DFT results

a photodiode's simulation (drift-diffusion, with HSE06's gap and carriers and r2SCAN+rVV10's spectrum) predicts that monoclinic GaTe [C2/m] (remark: for evenly absorbed light, since the calculation absorbs none) has a photodiode 3 dB bandwidth of 22.19 GHz and a photodiode saturation current density of 8464.8 A/cm². r2SCAN, intrinsic part, bands filled at 300 K gives Te$_{8}$Y$_{5}$ [C2/m] a SHC for spin along the spin-current direction (r2SCAN) of 87 ħ/e S/cm and a spin Hall conductivity (r2SCAN) of 199 ħ/e S/cm. the Boltzmann equation for a metal (r2SCAN, scaled by Ziman's formula, with PBEsol's spin-orbit correction) predicts that Y3GeTe2 [Immm] has a phonon-limited resistivity at 77 K from the Ziman formula (r2SCAN, including any spin-orbit correction) of 4.31 uOhm cm. r2SCAN+rVV10 gives BiSbSe$_{2}$Te [R3m] a lattice contribution to the thermal conductivity at 300 K, maximized over direction (Boltzmann equation, r2SCAN functional) of 2.15 W/(m·K). Meep, on r2SCAN predicts that S$_{2}$Ta [P6$_{3}$mc] has a wire-grid ER (365 nm) of 16.9 dB and a transmittance of the wire-grid polarizer at 365 nm of 73 %. Boltzmann equation in r2SCAN predicts that AsInTeZn [R3m] has a relative coherence contribution to the lattice thermal conductivity at 300 K (BTE, r2SCAN) of 0.53 %, a max-to-min anisotropy ratio of the phonon thermal conductivity at 300 K from r²SCAN BTE calculations of 1.25, a 300 K lattice thermal conductivity (LTC) in the lowest-κ direction from r2SCAN Boltzmann transport calculations of 10.14 W/(m·K), an average phonon broadening relative to mode frequency at 300 K from the BTE with the r2SCAN functional of 1.53 % and an avg. lattice thermal conductivity (LTC) at 300 K with the r2SCAN meta-GGA of 11.8 W/(m·K). r2SCAN+U gives CdCu$_{9}$K$_{2}$O$_{26}$V$_{6}$ [Pm] a density of 4.56 g/cm³. DFT (r2SCAN) predicts that Au$_{2}$BiLa [P6$_{3}$/mmc] has a width of the hyperbolic energy window of 0.00 eV, a chroma in the L*a*b* color space of 6, a CIELAB L* of 75, a color coordinate a* of 6, a b* value of -1 and a smallest principal plasma frequency ħω_p of 3.14 eV. DFT (r2SCAN) gives PbTe$_{4}$Y$_{2}$ [P2/m] a lattice contribution to the thermal conductivity at 300 K, maximized over direction (Boltzmann equation, r2SCAN functional) of 1.46 W/(m·K) and a r2SCAN isotope effect P = (κ$_{pure}$ − κ$_{nat}$)/κ$_{nat}$ on the lattice thermal conductivity at 300 K of 0.32 %. Meep, on r2SCAN predicts that AsNV$_{3}$ [Cmcm] has a WGP extinction ratio at 365 nm of 27.6 dB and an optical transmission through the wire-grid polarizer (WGP) at 365 nm of 66 %. r2SCAN with the gap of HSE06, with independent particles gives LaNb$_{3}$O$_{12}$Sr$_{3}$ [R3] (gap: HSE06, wavelength: 365, pitch: 164, height: 268) an index of refraction of the film at 365 nm of 2.26 and a thin-film extinction coefficient (k) at λ = 365 nm of 0.00. DFT (r2SCAN) gives AlNOZn [Pna2$_{1}$] a mean atomic volume of 11.1 Å^3/atom. r2SCAN+rVV10 gives Cd$_{2}$STe$_{3}$Zn$_{2}$ [C2] a K$_{0}$ of 52 GPa. hybrid DFT (HSE06) gives As$_{4}$CaSi$_{2}$Zn [I$\bar{4}$] a theoretical E$_{g}$ (direct) of 1.10 eV, a density of 3.96 g/cm³ and an energy relative to competing phases of 158 meV/atom. DFT (r2SCAN) gives the Nb$_{2}$Si$_{2}$W (211) surface [P4/mbm] a work function φ of 4.37 eV. DFT (r2SCAN) gives the Ag$_{5}$Au$_{4}$Sn (10$\bar{2}$) surface [P$\bar{1}$] a surface energy of 0.79 J/m². hybrid DFT (HSE06) gives chalcopyrite As$_{2}$CdGe (temperature: 300) (remark: k-mesh untested) a maximum directional lattice thermal conductivity κ$_{lat}$ at T = 300 K (BTE with HSE06 force constants) of 8.01 W/(m·K), an average lattice thermal conductivity without isotope scattering at 300 K from the Boltzmann transport equation using HSE06 of 8.02 W/(m·K), a phonon thermal conductivity along a at 300 K from the BTE with HSE06 force constants of 7.88 W/(m·K), a HSE06-BTE κ$_{l}$ ∥ b at 300 K of 7.88 W/(m·K) and a κ$_{L}$,c (300 K, BTE, HSE06) of 8.01 W/(m·K). In the lab, it shows a thermal conductivity of 4.18 W/(m K) (single crystal, in the basal plane) and a thermal conductivity of 4 W/(m K) (chalcopyrite). DFT (r2SCAN) gives Ca$_{3}$F$_{2}$Nb$_{4}$O$_{12}$ [R$\bar{3}$m] a density of 4.23 g/cm³, an energy relative to competing phases of 39 meV/atom and a cohesive energy per atom of 6.48 eV/atom. DFT (r2SCAN) gives spinel Co$_{2}$MgO$_{4}$ a formation energy per atom of -1.84 eV/atom. DFT (r2SCAN) gives Au$_{3}$Pd$_{2}$Sr$_{3}$ [Cmcm] a formation energy per atom of -0.73 eV/atom. Boltzmann equation in r2SCAN, with Mg's mass set to 112.4 gives AsMgPSi [I2$_{1}$2$_{1}$2$_{1}$] (temperature: 300, mass of: Mg, mass: 112.4) a share of κ$_{lat}$ due to interband phonon tunnelling at 300 K (r2SCAN, Boltzmann equation, mass substitution on one element) of 0.66 %, a relative weight of four-phonon processes in the scattering of heat-conducting phonons at 300 K after changing the mass of one atomic species (r2SCAN Boltzmann transport) of 7.7 %, a mean free path Λ$_{50}$ at which the normalized cumulative κ$_{lat}$ reaches 0.5 (r²SCAN BTE, one element's mass modified, T = 300 K) of 280.2 nm, a r2SCAN phonon thermal conductivity in the a direction at 300 K from Boltzmann transport theory with one element's mass artificially altered of 11.02 W/(m·K), a r2SCAN lattice thermal conductivity κ$_{lat}$ in the b direction at 300 K from the Boltzmann transport equation with one element's mass altered of 11.13 W/(m·K) and a r²SCAN Boltzmann transport lattice thermal conductivity κ$_{lat}$ along c at 300 K with an artificial mass for one element of 10.10 W/(m·K). DFT (r2SCAN) predicts that the AgCu$_{4}$Nd (110) surface [F$\bar{4}$3m] has a surface energy of 1.47 J/m². r2SCAN+rVV10 predicts that the Hf$_{3}$N$_{4}$ (100) surface [Pnma] has an ionization potential (IP) of 5.97 eV. DFT (r2SCAN) predicts that the GdSn$_{6}$V$_{6}$ (0001) surface [P6/mmm] has a surface energy of 1.26 J/m².